{"compound": "In4Al2Sb3As3", "space_group": "P-4m2, tetragonal", "system": "+2.4% biaxial strain in the (001) plane, other dimensions held", "method": "M08-HX", "computed E_g^dir [eV]": 2.426, "median optical excitation energy [eV]": 6.115}